{"compound": "Ba1 O8 Sn1 V2", "space_group": "P-3, No. 147", "method": "r2SCAN", "me* (∥ ab) [m0]": 3.0, "me*[001] [m0]": 7.9}
{"compound": "Ag1 Ga2 In1", "space_group": "C2/m, No. 12", "method": "r2SCAN", "unscreened Drude plasma frequency ħω_p [eV]": 8.12, "minimum Drude plasma frequency over polarization directions [eV]": 7.34, "lowest bulk plasmon energy [eV]": 11.99, "−Re(ε)/Im(ε) at a wavelength of 633 nm": 0.90, "solar absorptance of an opaque sample [%]": 19, "daylight transmittance of a 10 nm film [%]": 12}
{"compound": "Ba1 S2 Y1", "space_group": "R3m, No. 160", "method": "r2SCAN+rVV10", "R at λ = 450 nm [%]": 11, "R at λ = 550 nm [%]": 5, "R at λ = 633 nm [%]": 22, "R at λ = 650 nm [%]": 28}
{"compound": "Sb8 Sn3", "space_group": "R-3m, No. 166", "method": "r2SCAN+rVV10", "B0 [GPa]": 42}
{"compound": "Cl5 Cs1 Na1 Y1", "space_group": "C2/c, No. 15", "method": "r2SCAN+rVV10", "number of electrons in occupied 5p states per Cs atom": 6.0, "cesium 5p band centre (filled states only, valence band top at zero) [eV]": -5.65, "number of electrons in occupied 4d states per Y atom": 1.6, "number of electrons in occupied 3p states per Cl atom": 5.6, "chlorine 3p band centre (filled states only, valence band top at zero) [eV]": -1.00}
{"compound": "Ba5 Sn3", "space_group": "I4/mcm, No. 140", "system": "119Sn Mössbauer spectrum", "method": "r2SCAN", "mean isomer shift δ with respect to CaSnO3 or SnO2 [mm/s]": 1.93}
{"compound": "Br2 Cd3 O6 Te2", "space_group": "C2/m, No. 12", "method": "r2SCAN+rVV10", "number of electrons in occupied 4d states per Cd atom": 9.9, "cadmium 4d band centre (filled states only, valence band top at zero) [eV]": -6.63, "number of electrons in occupied 5s states per Te atom": 1.3, "tellurium 5s band centre (filled states only, valence band top at zero) [eV]": -8.26, "number of electrons in occupied 5p states per Te atom": 2.0, "tellurium 5p band centre (filled states only, valence band top at zero) [eV]": -4.11}
{"compound": "Li2CeN2", "space_group": "P-3m1", "method": "r2SCAN with spin–orbit coupling", "spin splitting of the valence band [meV]": 0.00, "valence-band linear Rashba/Dresselhaus spin-splitting coefficient [eV Å]": 0.00, "spin-orbit-induced spin splitting in the conduction band [meV]": 0.00, "SOC-induced spin-splitting parameter α (conduction band) [eV Å]": 0.00}
{"compound": "Br14 K6 Mn3", "space_group": "P3, No. 143", "method": "r2SCAN+U+rVV10", "ΔEf [eV atom⁻¹]": -1.5}
{"compound": "Ga3 Ge1 Ir4 Y2", "space_group": "P-4m2, No. 115", "method": "r2SCAN", "4d-projected local density of states at the Fermi level per eV per yttrium atom": 0.59, "5d-projected local density of states at the Fermi level per eV per iridium atom": 0.40, "4s-projected local density of states at the Fermi level per eV per gallium atom": 0.042, "4p-projected local density of states at the Fermi level per eV per gallium atom": 0.31, "4s-projected local density of states at the Fermi level per eV per germanium atom": 0.032, "4p-projected local density of states at the Fermi level per eV per germanium atom": 0.52}
{"compound": "Gd3Al4AmO12", "space_group": "Pm", "method": "r2SCAN", "hole effective mass along a direction 19° from [101] [m0]": 16, "b-axis hole effective mass [m0]": 17, "hole effective mass along a direction 19° from [10−1] [m0]": 23}
{"compound": "Ba1 La2 N6 Ta2", "space_group": "I4/mmm, No. 139", "method": "r2SCAN", "5d-projected local density of states at the Fermi level per eV per barium atom": 0.093, "5d-projected local density of states at the Fermi level per eV per lanthanum atom": 0.013, "4f-projected local density of states at the Fermi level per eV per lanthanum atom": 0.007, "5d-projected local density of states at the Fermi level per eV per tantalum atom": 0.012, "2p-projected local density of states at the Fermi level per eV per nitrogen atom": 0.040}